DFT (LDA) predicts that NaBrCl2 (space group R-3m) (remark: without LO-TO splitting) has a highest phonon wavenumber at q = 0 (without LO–TO splitting) of 277 cm⁻¹.
DFT-PBEsol gives Li3YSc2S3Te3 (space group P31m) (+1.6% biaxial strain in the (10-10) plane, other dimensions held) a softest optical mode frequency at q = 0 (negative if unstable) of 61.40 cm⁻¹.
SCAN predicts that TaGe (space group I41md) (constrained to the TaP lattice) has an average DOS within approximately ±0.2 eV of the Fermi level of 0.737 states/eV per atom and an average vF of 2.694 10⁵ m/s.
r²SCAN+SOC predicts that Sc3BiSeTe5 (space group Cm) has a directionally averaged hole effective mass (harmonic mean) of 0.506 m_0.
MS0 gives Li2PbGeSe4 (space group I-42m) an average volume per atom of 24.0 Å³/atom.
DFT (r2SCAN) predicts that BaPtSeO6 (space group P312) (remark: without LO-TO splitting) has a highest phonon wavenumber at q = 0 (without LO–TO splitting) of 700 cm⁻¹.
SCAN+rVV10 gives ZnIn (space group P63/mmc) a calculated bandgap energy of 0.00 eV.
DFT-PBEsol predicts that MAX-phase Sc2GaC has an average volume per atom of 16.8 Å³/atom.